Simulation summary

* PtIr2PdGe2Si2 in Pm: WC (remark: doubtful: it includes the strain energy of another functional's geometry) energy of mixing from PtPd3Ge2Si2 and PtIr3Ge2Si2 in the Pm structure -24.55 meV/atom
* PtIrPd2Ge2Si2 in Pm: SCAN (remark: doubtful: it includes the strain energy of another functional's geometry) energy of mixing from PtPd3Ge2Si2 and PtIr3Ge2Si2 in the Pm structure -15.61 meV/atom